First-principles data

compound	space group	case	method	lowest zone-centre optic mode frequency (negative when imaginary) [1/cm]
α-Ti	P63/mmc	-0.8% biaxial strain in the (0001) plane	GFN1-xTB (tight binding)	150.6